DFT results

| Compound | Case | Theory | Remark | log10(r_net / s⁻¹) per site at 150 °C, competing reactions neglected | log10(r_net / s⁻¹) per site at 250 °C, competing reactions neglected | log10(r_net / s⁻¹) per site at 350 °C, competing reactions neglected |
|---|---|---|---|---|---|---|
| amorphous SiO₂ with 4.1 OH/nm² | reaction O-H* + Ru(EtCp)(dmpd) → O-Ru(EtCp)* + Hdmpd (Ru(EtCp)(dmpd) = (2,4-dimethylpentadienyl)(ethylcyclopentadienyl)ruthenium) at a full inhibitor layer of butylphosphonic acid (bound by BuPO3H2 + OH* → PC4H10O3* + H2O; 3.4 per nm²), less one molecule per cell,, supercell area 1.45 nm², p_gas = 10 Pa | transition-state theory on ωB97M-V//r2SCAN+rVV10 | not checked against measurements; an unconfirmed saddle; one patch of a glass that a learned potential made; the slab has a lower form; with estimated vibrations | -9.6 | -8.0 | -6.9 |